Simulation summary

With DFT (PBEsol), we obtain for a neutral silver vacancy (4-fold site) in Ag2 Ba1 Ga1 Ge1 (space group P4/nmm, tetragonal) (cell size N_atoms = 30) a density of states within about 0.4 eV of the Fermi level of 0.549 states/eV per atom.
Calculations on an aluminum-on-indium substitution in In1 N6 Sc3 Y2 (space group P4mm, tetragonal) (on 1 of 4 sublattice sites) with r2SCAN meta-GGA yield a lattice constant a of 3.294 Å, a lattice constant c of 13.99 Å, a mean distance from the doped site to its 6 nearest neighbours of 2.241 Å and a change in volume per atom of -1.067 %.